rVV10 gives Ca3 Li3 Sn1 Zn5 (Imm2) (remark: doubtful: it includes the strain energy of another functional's geometry) an alloy formation enthalpy from the Immm parent compounds Ca₆Zn₅Sn and Li₆Zn₅Sn of 50.49 meV atom⁻¹.